{"formula": "Pr2FeB2", "sg": "Pnma", "xc": "PBE", "remark": "4f levels left out", "computed band gap on the k-point mesh, which may exceed the true gap (0 if below 0.1 eV) [eV]": 0.00}
{"formula": "LiCoTi2F11", "sg": "C2/m", "xc": "r2SCAN", "computed band gap on the k-point mesh, which may exceed the true gap (0 if below 0.1 eV) [eV]": 1.42}
{"formula": "Sr2VAs2O9", "sg": "Cc", "xc": "PBE+U", "computed band gap on the k-point mesh, which may exceed the true gap (0 if below 0.1 eV) [eV]": 1.84}
{"formula": "Li2Ni3C", "sg": "P4_332", "xc": "PBE", "computed band gap on the k-point mesh, which may exceed the true gap (0 if below 0.1 eV) [eV]": 0.00}